{"compound": "LuAlO3", "space_group": "P21/m", "method": "r²SCANh", "computed smallest direct gap [eV]": 5.689}
{"compound": "InPS3Se", "space_group": "P1", "system": "+3% uniaxial strain along [001]", "method": "r2SCAN meta-GGA", "lowest optical phonon at the zone centre (negative if imaginary) [cm⁻¹]": 63.48, "mean electronic relative permittivity": 5.355, "long-wavelength refractive index (mean over directions)": 2.314}